Computed values

WAsBr, 2D sheet, +2% biaxial strain in its plane by DFT-r2SCAN → E(ε) − E(0) 8.957 meV per atom, average in-plane stress σ_2D (+ tensile, − compressive) 2.292 N/m
Mg4SiGe (space group R-3m, no. 166), +0.8% biaxial strain in the (0001) plane by PET-MAD-S 1.6 (machine-learned potential) → E(ε) − E(0) 1.127 meV per atom, average in-plane stress (tensile positive) 1.043 GPa
FePtPdNi (space group Pmmm), -1.2% biaxial strain in the (010) plane by EAM (force field) → E(ε) − E(0) 2.163 meV per atom, average in-plane stress (tensile positive) -2.297 GPa
beta-niobyl phosphate (space group Pnma, no. 62), -2% uniaxial strain along [100] by DFT-PBEsol → E(ε) − E(0) 3.390 meV per atom, uniaxial stress (tension positive) -3.521 GPa
MgZn3O4 (space group P3m1), +0.5% biaxial strain in the (11-20) plane by rigid-ion Morse (force field) → E(ε) − E(0) 0.269 meV per atom, average in-plane stress (tensile positive) 0.750 GPa
WS2 (tungsten(IV) sulfide) (space group P63/mmc, no. 194), +1.6% biaxial strain in the (0001) plane by PET-OMAD-S+D3(BJ) (machine-learned potential) → E(ε) − E(0) 8.307 meV per atom, average in-plane stress (tensile positive) 4.892 GPa
Hg5CdS6 (space group Pm, no. 6), -0.75% biaxial strain in the (001) plane by DFT-r2SCAN (remark: doubtful: it includes the strain energy of another functional's geometry) → E(ε) − E(0) -1.596 meV per atom
GaInSSe (space group P-3m1, no. 164), +2.4% biaxial strain in the (0001) plane by PET-MAD-S 1.6+D3(BJ) (machine-learned potential) → E(ε) − E(0) 8.862 meV per atom, average in-plane stress (tensile positive) 2.235 GPa
VNbTi2N4 (space group R3m, no. 160), +3% biaxial strain in the (10-10) plane, other dimensions held by GFN1-xTB (tight binding) → E(ε) − E(0) 22.77 meV per atom, average in-plane stress (tensile positive) 12.54 GPa
In4SbAs3 (space group P3m1, no. 156), +1.6% biaxial strain in the (0001) plane, other dimensions held by DFT-PBEsol → E(ε) − E(0) 5.428 meV per atom, average in-plane stress (tensile positive) 1.783 GPa
AlSc5N6 (space group C2/m, no. 12), +3% biaxial strain in the (001) plane by PET-OMat-S (machine-learned potential) → E(ε) − E(0) 27.20 meV per atom, average in-plane stress (tensile positive) 12.56 GPa
Al12Sb3PAs8 (space group Cm), +1.5% biaxial strain in the (001) plane by GFN1-xTB (tight binding) → E(ε) − E(0) 2.816 meV per atom, average in-plane stress (tensile positive) 1.311 GPa
TiVCN (space group P4/mmm, no. 123), +1% uniaxial strain along [001] by PET-OMAD-S (machine-learned potential) → E(ε) − E(0) 1.603 meV per atom, uniaxial stress (tension positive) 5.460 GPa
Ti2ZrSr3O9 (space group P-3m1, no. 164), +3% uniaxial strain along [0001] by SevenNet-0 (machine-learned potential) → E(ε) − E(0) 6.611 meV per atom, uniaxial stress (tension positive) 5.395 GPa
α-caesium tin iodide, -2% uniaxial strain along [001] by SevenNet-l3i5 (machine-learned potential) → E(ε) − E(0) 2.017 meV per atom, uniaxial stress (tension positive) -0.661 GPa
MoZrN2 (space group P3m1, no. 156), +3.38% shear strain between [0001] and [1-100] by PET-OMAD-S (machine-learned potential) → E(ε) − E(0) 6.561 meV per atom, stress in shear 5.752 GPa